InGaZnO4 (amorphous), O atom (bonded to 2 In and 1 Zn; 3.53 Å from the defect) at an O vacancy (charge +2; the missing O was bonded to 2 In, 1 Ga and 1 Zn; nearest metals Ga at 2.1 Å, In at 2.4 Å, Zn at 2.6 Å, In at 2.8 Å and Zn at 3.2 Å) | HSE06 on r2SCAN geometries (remark: such values missed their lab check; a learned potential made the glass; includes a lasting rearrangement of the glass) | ¹⁷O quadrupolar coupling constant C_Q 5.35 MHz